| Crystal | Symmetry | Functional | Absorption of a small sphere in water (400 to 700 nm) [μm²/μm³] | Absorption of a small sphere in water (700 to 1350 nm) [μm²/μm³] |
|---|---|---|---|---|
| B$_4$Rh$_4$Sm | P4$_2$/nmc | r2SCAN | 14 | 5.0 |
| GaNi$_9$Ta$_2$ | P4/mmm | r2SCAN | 9.5 | 2.4 |
| Sc2RhAl | Fm-3m | r2SCAN | 14 | 9.9 |
| LaMgMnSi$_2$ | I$\bar{4}$m2 | r2SCAN | 14 | 5.8 |
| BaNbO$_6$Te | P$\bar{3}$1c | r2SCAN | 9.7 | 1.5 |
| OSc$_3$Zr | P4/mmm | r2SCAN | 20 | 6.4 |
| FeNiO$_6$Sr$_2$ | Fm$\bar{3}$m | r2SCAN+U | 20 | 19 |
| Ag5Se2F2 | C2/m | r2SCAN | 9.0 | 14 |
| Cu$_5$Sb | Cmmm | r2SCAN | 20 | 3.7 |
| Al$_4$Li$_9$ | C2/m | r2SCAN | 14 | 9.7 |
| Mn$_2$NbSi | Fm$\bar{3}$m | r2SCAN | 9.7 | 5.2 |
| SrCa2In2Ge | Cmcm | r2SCAN | 18 | 6.8 |
| Al$_2$Li$_2$Pt | R$\bar{3}$m | r2SCAN | 33 | 5.9 |
| B$_2$NiW | Pnma | r2SCAN | 13 | 4.2 |
| TaNiAu2 | P4mm | r2SCAN | 17 | 3.9 |
| ScGa | Cmmm | r2SCAN | 13 | 6.7 |
| Al$_8$CoY$_2$ | P4/mmm | r2SCAN | 11 | 5.1 |
| SrCaSi4 | P-3m1 | r2SCAN | 9.3 | 3.0 |
| Ag$_2$AlMg | Fm$\bar{3}$m | r2SCAN | 9.3 | 7.5 |
| C$_4$CuSc$_8$ | I4/m | r2SCAN | 17 | 10 |
| Au$_4$Bi$_5$Mg | C2/m | r2SCAN+rVV10 | 12 | 3.4 |
| Al$_4$IrRh | C2/m | r2SCAN | 7.6 | 4.5 |
| URu2Si2 | I4/mmm | r2SCAN | 14 | 5.1 |
| BaRhSnGe | P4/nmm | r2SCAN | 21 | 5.5 |